DFT results

| Formula | Space group | System | Functional | Remark | Result |
|---|---|---|---|---|---|
| amorphous InGaZnO4 quenched at 270 K/ps | - | Zn atom (neighbours O at 1.92, 1.95, 2.07 and 2.13 Å; nearest metal Zn at 2.71 Å), quenched structure 3, no defects | HSE06 ΔSCF on r2SCAN geometries | not checked against measurements; a learned potential made the glass | ΔBE(Zn 2p) relative to the Zn mean in the defect-free film 0.25 eV |
| second transition state in the aqueous oxidation of the Ga-N bond of Ga(OH)2(H2O)-NH2 (a cluster model of GaN) by H2O2 | - | 3 further explicit waters, etchant at 1 mol/L, multistep oxidation; at this point: N-O forms, Ga-N breaks, O-O breaks and H transfer | B3LYP-D4/C-PCM | - | Ga(central)–N(leaving) bond length 2.717 Å; magnitude of the imaginary vibrational frequency 482 cm⁻¹ |
| non-polar orthorhombic (Pbcn) Hf0.5Zr0.5O2 with Sn on 18.8% of the cation sites | - | stress-free, one quasi-random Hf13Zr13Sn6O64 cell | r2SCAN+rVV10 | - | volume per cation 36.43 Å3 |
| 4-layer WS2 slab with stacking order AbA-CaC-AbA-BcB | - | atomic planes listed from the bottom, A/B/C for anions and a/b/c for cations | r2SCAN+rVV10 | - | lattice constant (fixed at the monolayer value) 3.173 Å; electrostatic potential of the top vacuum region relative to the bottom one -54.8 mV; 2D electric polarization along the upward surface normal -0.485 pC/m |
| adlayer of iPr-amd on Al/Co-terminated CoAl(110) | - | 1.6 nm² cell, iPr-amd: N,N'-diisopropylacetamidinate | rev-vdW-DF2 | the program warned about an electronic state | work function for an areal density of 0.6 adsorbates per nm² 4.17 eV; q_Bader per adsorbate (average, 0.6 nm⁻²) -1.27 e |
| hexagonal GaN (gallium nitride) | No. 186 | tin at a substitutional gallium site at the extrinsic stacking fault on the (0001) plane, q = +1 | DFT (r2SCAN) | - | Q_Bader(Sn), site nearest the fault plane 2.03 e; shortest interatomic distance from Sn at the site adjacent to the fault plane (closest site) 2.045 Å; Bader charge on Sn in the bulk-like region far from the fault 2.05 e; distance between Sn and its closest neighboring atom, far from the fault 2.043 Å |
| Ir(111)-(2×2)-O (θ = 1/4, fcc sites) | - | N atom (bonded to 2 H, and to 2 Ir of the surface) of intact adsorbed NH2, surface coverage 0.98 nm⁻² | PBEsol ΔSCF on r2SCAN+rVV10 geometries | not checked against measurements | N 1s binding energy shift relative to N bonded to 3 H in gas-phase NH3, with the work function of the adsorbate-free surface added -1.21 eV |
| the gas-phase dissociative ionization e⁻ + HfPh(OMe)3 → HfPh(OMe)2⁺ (rearranged) + OCH3 + 2 e⁻ | - | - | ωB97M-V//ωB97X-D3(BJ) | not checked against measurements | 0 K thermochemical threshold energy 10.96 eV |
| hydroxylated wurtzite ZnO(0001), with 5.6 bridging OH per nm², after replacing 3.7 OH per nm² by F | - | removal of one surface atom as ZnF2(g), 1.08 nm² cell | RPBE//r2SCAN+rVV10 | not checked against measurements; an upper bound; the polar slab has an unscreened field | E_removal (easiest site found, any ligands from the surface) 2.69 eV |
| amorphous indium gallium oxide with an atomic In:Ga ratio of 1:1 | - | O atom (bonded to 4 In; 2.83 Å from the defect) at interstitial H (charge -1; as a hydroxyl; nearest metals In at 2.4 Å, In at 2.5 Å, Ga at 2.8 Å, In at 2.9 Å and In at 3.0 Å) | LAK on r2SCAN geometries | such values missed their lab check; a learned potential made the glass; it may ionize in a larger cell; metals trap two of the electrons, and in HSE06 such forms are almost never as stable as charge +1; includes a lasting rearrangement of the glass | C_Q (e²qQ/h) of ¹⁷O 1.69 MHz |
| the reaction CH2OH* → HCHO* + H* on Al-terminated Al3Ta(110) | - | - | harmonic transition-state theory on r2SCAN+rVV10//rev-vdW-DF2 | the same calculation in rev-vdW-DF2 missed its lab check on barriers | decadic logarithm of the forward rate coefficient in s⁻¹ at 200 °C 6.9; decadic logarithm of the forward rate coefficient in s⁻¹ at 300 °C 7.9; decadic logarithm of the forward rate coefficient in s⁻¹ at 400 °C 8.6 |
| surface reaction Al(CH3)* + H* = Al* + CH4* on the Al/Ir-terminated (110) facet of IrAl | - | - | rev-vdW-DF2 | this method missed its lab check | barrier height from the separately adsorbed reactants 1.97 eV |